Simulation summary

Crystal	Space group	System	Functional	Result
Ru2CoAl3	P4/nmm, #129	neutral Ru-on-Al antisite (8-fold site), supercell of 24 atoms	GAM	average DOS within approximately ±0.4 eV of the Fermi level 0.661 states/eV per atom; spin polarization near the Fermi level -3.34 %; maximum spin magnetic moment on a single atom 1.368 μB
W2IrCo	P4/mmm	neutral Ir-on-Co antisite, 32-atom cell	HSE03	average DOS within approximately ±0.4 eV of the Fermi level 0.399 states/eV per atom
Ti2Ag	I4/mmm, #139	-	LDA	average DOS within approximately ±0.4 eV of the Fermi level 0.849 states/eV per atom
Sr6AgIn	C2/m, #12	neutral vacant Sr site (13-fold site), supercell of 32 atoms	PBEsol	average DOS within approximately ±0.4 eV of the Fermi level 1.015 states/eV per atom